1. BiPt2Sc2Sb (P-4m2), temperature: 300, grain: 50: DFT-r2SCAN lattice thermal conductivity in its best direction at 300 K by the Boltzmann equation in r2SCAN 10.49 W/(m K), mean lattice thermal conductivity with one isotope of each element at 300 K by the Boltzmann equation in r2SCAN 10.22 W/(m K), share of the heat-carrying phonons' scattering that is by four-phonon collisions at 300 K by the Boltzmann equation in r2SCAN 5.3 %, free path beyond which half of the heat is carried at 300 K by the Boltzmann equation in r2SCAN 91.5 nm, lattice thermal conductivity along a at 300 K by the Boltzmann equation in r2SCAN 10.49 W/(m K), lattice thermal conductivity along b at 300 K by the Boltzmann equation in r2SCAN 10.49 W/(m K)
2. IrSrO3 (0001) (R-3): DFT-r2SCAN surface energy 0.6 J/m2
3. SnTi2ZrRa4O12 (R3m): DFT-HSE06 net moment 0.0 μB/atom
4. beta1-Cu3Al (Fm-3m): DFT-r2SCAN volume 12 Å³/atom